Task: estimate the DFT (r2SCAN) result for HfAgCuIn (F-43m, #216).
Answer: ρ 10.98 g/cm^3, ⟨dNN⟩ 2.837 Å, a-axis length 6.552 Å and Hf-site bond length averaged over the 8 nearest neighbours 2.837 Å

Q: What does DFT (r2SCAN) give for Cu2SiTe3 (Imm2, #44)?
A: The ρ is 5.720 g/cm^3, the ⟨dNN⟩ is 2.538 Å, the a-axis length is 4.229 Å, the length of lattice vector b is 12.50 Å, the unit-cell parameter c is 5.908 Å and the Te-site bond length averaged over the 4 nearest neighbours is 2.568 Å.
Experimentally, Cu2SiTe3 (cubic) has a density of 5.47 g/cm³ (possibly tetragonal).

Q: What does DFT (PBEsol) give for FeRuRhGe (F-43m, #216)?
A: The ρ is 10.54 g/cm^3, the ⟨dNN⟩ is 2.572 Å, the a-axis length is 5.940 Å and the Fe-site bond length averaged over the 8 nearest neighbours is 2.572 Å.

Task: estimate the DFT (PBEsol) result for Fe2P2O7 (ferrous pyrophosphate) (C2/m, #12).
Answer: ρ 3.960 g/cm^3, ⟨dNN⟩ 1.625 Å, a-axis length 6.497 Å, length of lattice vector b 7.956 Å, unit-cell parameter c 4.719 Å and lattice angle β of the conventional cell 100.8 deg